DFT results

Compound  Symmetry  Theory  Result
monoclinic InHg$_2$F$_8$  C2/m, monoclinic  r2SCAN+rVV10  m$_e$* at 2° from [10−1] 0.97 m0; m$_e$* (22° from c*) 7.3 m0; electron effective mass along b 39 m0
Ba4HfNb9O18  P4/mmm  r2SCAN meta-GGA  minimum niobium–oxygen bond distance d$_{min}$ 1.97 Å; minimum hafnium–oxygen bond distance d$_{min}$ 2.08 Å; minimum barium–oxygen bond distance d$_{min}$ 2.86 Å
hexagonal GaIrBa  P6$_3$/mmc, hexagonal  r2SCAN meta-GGA  Ga 4p PDOS per atom integrated over occupied states 2.3; E$_F$-referenced center of mass of the occupied Ga 4p partial DOS -2.83 eV
triclinic CuBiCsBr$_6$  P1, triclinic  r2SCAN+U+rVV10  Cs 5p PDOS per atom integrated over occupied states 6.0; barycentre of the filled part of the Cs 5p band referenced to the valence band edge E$_v$ -7.02 eV; Bi 6s PDOS per atom integrated over occupied states 2.0; barycentre of the filled part of the Bi 6s band referenced to the valence band edge E$_v$ -9.50 eV; Bi 6p PDOS per atom integrated over occupied states 2.0; Cu 3d PDOS per atom integrated over occupied states 9.5